Simulation summary

Task: estimate the DFT (r2SCAN) result for Cu7Ag (space group Fm-3m).
Answer: formation energy from the elements 0.07 eV per atom

Task: estimate the PET-OMat-S (machine-learned potential) result for Ca2Au3Ga (space group Cm).
Answer: formation energy from the elements -0.74 eV per atom

Task: estimate the DFT (r2SCAN) result for Ca2Pt3Au (space group R-3m).
Answer: formation energy from the elements -0.92 eV per atom

Q: What does SevenNet-0 (machine-learned potential) give for W2GaC (space group R3m)?
A: The formation energy from the elements is -0.05 eV per atom.

Task: estimate the DFT-PBEsol result for W4Mo2C3Si3 (space group P3m1).
Answer: formation energy from the elements -0.15 eV per atom

Task: estimate the r2SCAN+SOC result for Mg2AgGaTe4 (space group I-42m).
Answer: formation energy from the elements -0.68 eV per atom

Q: What does r2SCAN+rVV10 give for Cd4ZnHgSe6 (space group Cm)?
A: The formation energy from the elements is -0.65 eV per atom.

Task: estimate the rVV10 result for Zr2Ti2GeSi (space group P4mm).
Answer: formation energy from the elements -0.68 eV per atom